DFT-r2SCAN predicts that the N_O-N_O complex in A-type La2O3 (in its lowest form at each charge) (remark: the supercell may bias an open shell's anisotropy; not checked against measurements) has a lowest principal elastic dipole moment at charge +2 and E_F = E_v (positive sign: defect expands the lattice) of 9.7 eV, an intermediate principal value of the force dipole tensor (elastic dipole, positive for dilation of the crystal) in the +2 charge state, E_F at the valence band top of 11.9 eV and an elastic dipole tensor, max. principal value (q = +2, E_F at VBM, > 0 for expansion) of 12.9 eV. DFT-HSE06 predicts that Hf0.5Zr0.5O2 (polar orthorhombic, Pca2_1) co-doped with Y on 3.12% and Sc on 3.12% of cation sites, with charge-compensating vacancies on 1.56% of the O sublattice (stress-free, one quasi-random Hf15Zr15YScO63 cell, single domain, axis 1 the long one and 3 along the polarization as counted from fluorite) (remark: not checked against measurements) has a C11 of 353 GPa, a C22 of 399 GPa, a C33 of 399 GPa, a C23 of 131 GPa, a C13 of 105 GPa and a C12 of 138 GPa. transition-state theory on r2SCAN-D4//PBE0-D3(BJ) predicts that the gas-phase reaction BMe3 + HF → BMe2F + CH4 (remark: not checked against measurements; the barrier from the reactants' complex may be much higher) has a lg(k′/s⁻¹) at 200 °C and 100 Pa coreactant partial pressure, pseudo-first-order of -4.0, a lg(k′/s⁻¹) at 300 °C and 100 Pa coreactant partial pressure, pseudo-first-order of -2.8 and a lg(k′/s⁻¹) at 400 °C and 100 Pa coreactant partial pressure, pseudo-first-order of -1.9. transition-state theory on optB88-vdW//r2SCAN+rVV10 predicts that the reaction O-H* + PH2(tBu) → O-PH2* + isobutane (PH2(tBu) = (tert-butyl)phosphine) on a-Al2O3 (7.2 OH/nm²) (1.11 nm² cell, gas at 10 Pa) (remark: r2SCAN+rVV10 missed its lab check on sticking probabilities; one patch of a glass that a learned potential made; other bonds change too; the slab has a lower form; with estimated vibrations) has a base-10 logarithm of the unimolecular rate constant from the adsorbed state in s⁻¹ at 250 °C of -13.8. CCSD(T)//ωB97X-D3(BJ) gives gaseous Ni(C2H4) (name: (ethylene)nickel) (remark: not checked against measurements) a vertical electron affinity (VEA) of 0.28 eV. r2SCAN+rVV10 gives MoCl5 adsorbed on a full inhibitor layer of trichloro(propyl)silane (bound by Si(nPr)Cl3 + H* → SiC3H7Cl2* + HCl; 2.6 per nm²), less one molecule per cell, on a-Si3N4 surface bearing 4.3 NH2 groups and 4.3 NH groups per nm² (1.16 nm² cell) (remark: one patch of a glass that a learned potential made; the slab has a lower form) a minimum Cl(molecule)–H(surface) distance of 2.32 Å, a minimum Mo(molecule)–N(surface) distance of 2.30 Å, a vertical distance of the precursor's Mo above the undisturbed layer's highest heavy atom of -1.6 Å and a net charge of the adsorbed molecule by Bader charge analysis of -0.22 e. DFT-r2SCAN gives ZnO (P63mc) with Sb on 2.78% of the Zn sites (1.2×10²¹ cm⁻³) (periodic array of neutral dopants, at the undoped r2SCAN lattice, site symmetry 3m, no spin-orbit coupling) (remark: not checked against measurements; another form is close in energy, and other methods may prefer it) a rigid-band E_F − E_CBM of the pure host at equal electron concentration of 1.216 eV and a N(E_F) of the undoped host with rigid bands filled to the same electron concentration of 2e+21 per eV per cm³. ωB97M-V//ωB97X-D3(BJ) predicts that Ni(CO)(PF3) → Ni(CO) + PF3 (gas phase) (remark: not checked against measurements) has a 0 K bond dissociation energy of 1.53 eV.